Simulation summary

hexagonal WMoSe2Te2 in No. 187, neutral Se_W, 24-atom cell; DFT (LDA) (remark: doubtful); net spin magnetization integrated over the cell 0.225 μB; highest spin magnetic moment among all atomic sites 0.080 μB